Computed values

compound  space group  system  functional  remark  result
tetragonal Ta4N5  I4/m  Ge in an interstitial position  optB86b-vdW on r²SCAN geometries  not checked against measurements  solution energy (against bulk Ge) 4.52 eV
a-In-Zn-O (cation ratio In:Zn = 1:2)  -  In atom (bonded to 6 O at 2.11 to 2.34 Å), defect-free, quenched sample 3  r2SCAN meta-GGA  such values missed their lab check, which had only other elements; a learned potential made the glass; the sign means little, as η is near 1  quadrupole coupling C_Q of ¹¹⁵In 165 MHz; field-gradient asymmetry η 0.98
O diffusion toward the bulk at the (0001) face of Co in its ferromagnetic state  -  the most weakly bound atom of an adsorbed layer of 4.2 O atoms/nm² (2 per cell), with the others left on the surface, from its most stable site up to 2.15 Å deep to that 2.15 to 4.3 Å deep  r²SCAN+rVV10 on rescaled rev-vdW-DF2 geometries  not checked against measurements; a lower route may have been missed  overall barrier (without zero-point energy) 1.33 eV
a free-standing (10-11) film of 6 cation layers cut from hexagonal (P-3m1) La2O3  -  indexed on a 3.9 × 3.9 × 6.1 Å cell, 2×1 cell, with 5 H2O taken up on each face per 55 Å² cell  PBEsol on r²SCAN+rVV10 geometries  not checked against measurements; sensitive to the arrangement of H  magnitude of the difference between its faces' vacuum levels 0.01 eV